Crystal  Space group  System  Method  Remark  Result
SrPtGa3  Cmcm  (100) slab, 9.4-Å-thick slab  HSEsol  doubtful  DOS near E_F (about ±0.2 eV) 0.344 states/eV per atom
HfRuSi  Pnma  (010) surface, 8.1 Å film  HSEsol  -  DOS near E_F (about ±0.2 eV) 0.500 states/eV per atom
Ti2WSi2  -  thin film exposing the (101) face, roughly 11 angstroms thick, using the ordered phase's crystallographic axes  r2SCAN meta-GGA  -  DOS near E_F (about ±0.2 eV) 0.487 states/eV per atom
FeAuSb4  P21/c  (010) slab, 6.4-Å-thick slab  DFT (PBEsol)  -  DOS near E_F (about ±0.2 eV) 0.744 states/eV per atom; spin polarization near the Fermi level -24.47 %; largest atomic spin magnetic moment 0.499 μ_B
NbAuAl  P-6m2  (11-20) surface, 6.6 Å film  DFT-LDA  -  DOS near E_F (about ±0.2 eV) 0.917 states/eV per atom
Cr2GaC  R-3m  (11-20) slab, 4.3-Å-thick slab  r2SCAN meta-GGA  -  DOS near E_F (about ±0.2 eV) 0.685 states/eV per atom; spin polarization near the Fermi level 21.45 %; largest atomic spin magnetic moment 2.032 μ_B
MgSc5Zn4  P4/mmm  -  r2SCAN meta-GGA  -  DOS near E_F (about ±0.2 eV) 0.835 states/eV per atom
RuB  -  thin film exposing the (10-10) face, about 12 Å thick, with carbon in place of the outermost boron  HSE06 hybrid DFT  -  DOS near E_F (about ±0.2 eV) 0.241 states/eV per atom
TaMo10  C2/m  (100) surface, 11.2 Å film  vdW-DF-C09  -  DOS near E_F (about ±0.2 eV) 0.785 states/eV per atom
BaNi2Si  P63/mmc  -  HSE06 hybrid DFT  -  DOS near E_F (about ±0.2 eV) 0.568 states/eV per atom
Rh2ZnGe  P4/mmm  (110) slab, 6.4-Å-thick slab  r2SCAN+D3(BJ)-ATM  -  DOS near E_F (about ±0.2 eV) 0.461 states/eV per atom
Ti6CoS2  P-62m  (10-10) slab, 17.3-Å-thick slab  DFT (PBEsol)  -  DOS near E_F (about ±0.2 eV) 0.801 states/eV per atom; spin polarization near the Fermi level 3.76 %; largest atomic spin magnetic moment 0.446 μ_B
NbMo  -  thin film exposing the (110) face, about 9 Å thick, with tantalum in place of the outermost niobium  BEEF-vdW  -  DOS near E_F (about ±0.2 eV) 0.943 states/eV per atom
Ir3Zn  I4/mmm  (100) slab, 7.6-Å-thick slab  r2SCAN+D3(BJ)  -  DOS near E_F (about ±0.2 eV) 0.896 states/eV per atom
Zr2Zn2GaAl  P-6m2  -  DFT (PBEsol)  -  DOS near E_F (about ±0.2 eV) 0.368 states/eV per atom; G_Hill 86.84 GPa; Young's modulus (Voigt–Reuss–Hill average) 210.8 GPa; stiffness matrix element C11 241.3 GPa; stiffness matrix element C12 62.35 GPa; stiffness matrix element C13 80.31 GPa
TaCu2  P6/mmm  (11-20) slab, 4.2-Å-thick slab  vdW-DF3-opt1  -  DOS near E_F (about ±0.2 eV) 1.146 states/eV per atom